Computed values

- Pb3TiO5 (space group P21), Na replacing Pb: the study of a defect (r2SCAN, against HSE06's band edges, with one trapped carrier's self-interaction removed) E_form (mid-gap Fermi level, growth conditions favoring the defect) 0.20 eV
- Cd2ZnTe3 (space group Cc), Sb replacing Te: the study of a defect (r2SCAN+rVV10, against HSE06's band edges, with one trapped carrier's self-interaction removed) E_form (mid-gap Fermi level, growth conditions favoring the defect) 0.49 eV, E_form (lowest-energy defect site, midgap EF, growth conditions favouring the defect) 0.42 eV
- β′-MoO3, As replacing Mo: the study of a defect (r2SCAN, against HSE06's band edges) E_form (mid-gap Fermi level, growth conditions favoring the defect) 2.28 eV
- wurtzite SiC, Pb replacing Si: the study of a defect (r2SCAN, against HSE06's band edges) E_form (mid-gap Fermi level, growth conditions favoring the defect) 4.43 eV
- Cu2CdGeTe2Se2 (space group C2), Zn in an interstitial position: the study of a defect (r2SCAN+rVV10, against HSE06's band edges) E_form (mid-gap Fermi level, growth conditions favoring the defect) 2.28 eV, interstitial E_f at EF = Eg/2 (elemental chemical potential) 1.13 eV
- Lu3ScS6 (space group R3), Mg replacing Lu: the study of a defect (r2SCAN, against HSE06's band edges) E_form (mid-gap Fermi level, growth conditions favoring the defect) 0.09 eV
- ZnH2C4O4 (space group C2/c), Tl replacing Zn: the study of a defect (r2SCAN, against HSE06's band edges) E_form (mid-gap Fermi level, growth conditions favoring the defect) 1.77 eV
- MgSiAsP (space group I212121), interstitial O: the study of a defect (r2SCAN, against HSE06's band edges) E_form (mid-gap Fermi level, growth conditions favoring the defect) 2.42 eV, interstitial E_f at EF = Eg/2 (elemental chemical potential) -2.23 eV
- Bi2MoO6 (space group Aea2), Mg replacing Bi: the study of a defect (r2SCAN, against HSE06's band edges) E_form (mid-gap Fermi level, growth conditions favoring the defect) 1.33 eV
- Ti2Sn3O10 (space group Cmm2), Rh replacing Sn: the study of a defect (r2SCAN, against HSE06's band edges) E_form (mid-gap Fermi level, growth conditions favoring the defect) 0.44 eV
- InSiAs (space group Imm2), interstitial Na: the study of a defect (r2SCAN+rVV10, against HSE06's band edges) E_form (mid-gap Fermi level, growth conditions favoring the defect) 1.15 eV, interstitial E_f at EF = Eg/2 (elemental chemical potential) 0.45 eV
- ordered Sn0.25Ge0.75O2 (space group Immm), Pb replacing Sn: the study of a defect (r2SCAN, against HSE06's band edges, with one trapped carrier's self-interaction removed) E_form (mid-gap Fermi level, growth conditions favoring the defect) 1.77 eV
- ordered BeSn0.5Si0.5P2 (space group I-4), H in an interstitial position: the study of a defect (r2SCAN, against HSE06's band edges) E_form (mid-gap Fermi level, growth conditions favoring the defect) 1.74 eV
- Zn8Se7S (space group F-43m), Si on Se's site: the study of a defect (r2SCAN, against HSE06's band edges) E_form (mid-gap Fermi level, growth conditions favoring the defect) 2.68 eV, E_form (lowest-energy defect site, midgap EF, growth conditions favouring the defect) 2.65 eV
- corundum-type Mg4Nb2O9, Be in an interstitial position: the study of a defect (r2SCAN, against HSE06's band edges) E_form (mid-gap Fermi level, growth conditions favoring the defect) -0.49 eV, interstitial E_f at EF = Eg/2 (elemental chemical potential) -2.48 eV
- Sc3RhO6 (space group R-3), Na on Rh's site: the study of a defect (r2SCAN, against HSE06's band edges, with one trapped carrier's self-interaction removed) E_form (mid-gap Fermi level, growth conditions favoring the defect) 0.45 eV, E_form (lowest-energy defect site, midgap EF, growth conditions favouring the defect) 0.45 eV